Simulation summary

Task: estimate the vdW-DF-C09 result for Ag4Mg3Sc (space group Im-3m, No. 229) (remark: doubtful: it includes the strain energy of another functional's geometry).
Answer: formation energy -0.2 eV per atom

Task: estimate the PBE+U result for Li9Gd4Nd7Pd4 (space group Cmmm).
Answer: volume 26 Å³ per atom